DFT results

crystal	space group	system	theory	result
CuGaAs2Se6	P-31c	-	HSE06+D3(BJ)	calculated smallest direct gap 0.718 eV
CSe2	P4_2/mnm, No. 136	+1.5% shear, axes [110] and [001]	HSEsol	calculated smallest direct gap 3.210 eV
BaBe2ZnB2O6F2	P-3, No. 147	pressurized to 2 GPa	PBE0	calculated smallest direct gap 8.315 eV
PbMg3SeTe3	Pmm2, No. 25	-	r²SCAN	calculated smallest direct gap 2.169 eV
ordered MgTe0.75S0.25	Amm2, No. 38	-	r²SCAN	calculated smallest direct gap 2.281 eV
Mg8TiSi3O16	Pm, No. 6	-	HSE	calculated smallest direct gap 6.467 eV; median energy of the optical transitions 13.52 eV
C4H6N6O3	C2/c	-	r2SCAN+D3(BJ)	calculated smallest direct gap 2.439 eV
Pb7SnS6Se2	P2/m, No. 10	under biaxial strain of +3% in the (100) plane	PBE0	calculated smallest direct gap 1.090 eV
GaBN2	P3m1, No. 156	-	evGW0@r2SCAN	calculated smallest direct gap 5.177 eV
RbYIn2Br6	R3, No. 146	under biaxial strain of +0.8% in the (10-10) plane	revPBE0	calculated smallest direct gap 4.974 eV
K3AsS4	I-43m	-	r2SCAN+D3(BJ)-ATM	calculated smallest direct gap 2.397 eV
GeSSe	Ima2, No. 46	-	DSH+SOC	calculated smallest direct gap 3.283 eV
Ba2LaTaO6	C2/m, No. 12	-	MN12-SX	calculated smallest direct gap 5.268 eV
CuSnCl3	Pm, No. 6	-	HSE	calculated smallest direct gap 3.509 eV
Ba2AlGaSn2H2	P3m1	-	DSH	calculated smallest direct gap 1.048 eV
K2NiH4	I4/mmm, No. 139	+1.5% shear, axes [001] and [100]	HSE	calculated smallest direct gap 3.149 eV; energy relative to the unstrained cell 0.099 meV/atom; shear stress 0.110 GPa
Cs2O	-	two-dimensional crystal	WC	calculated smallest direct gap 1.358 eV
Sr2Ca2Sb2Se	I4/mmm, No. 139	pressurized to 1 GPa	HSE	calculated smallest direct gap 1.645 eV
Cd5HgS3Te3	Cm, No. 8	under biaxial strain of +0.8% in the (001) plane	HSE	calculated smallest direct gap 1.129 eV; energy relative to the unstrained cell 1.064 meV/atom; mean in-plane stress, positive in tension 0.519 GPa
Cs2AuCuTe2	C2/m, No. 12	-	HSE	calculated smallest direct gap 2.472 eV
C14H12Br4	P-1, No. 2	-	PBEsol0	calculated smallest direct gap 4.358 eV
Zn5HgSe3Te3	P3m1, No. 156	-	r²SCAN	calculated smallest direct gap 0.776 eV
CaLa2O4	Fd-3m, No. 227	at the lattice parameters of CaLu2O4	HSE	calculated smallest direct gap 5.014 eV
C2H4N2Se2	P2_1/c, No. 14	-	rVV10	calculated smallest direct gap 1.583 eV